We ran PET-OMat-S (machine-learned potential) on a freestanding sheet of Hf4Se3STe4 (remark: doubtful: the cell and its end members may not have kept one structure) and found that its energy of mixing from HfSeTe and HfSTe as such sheets is -0.490 meV/atom.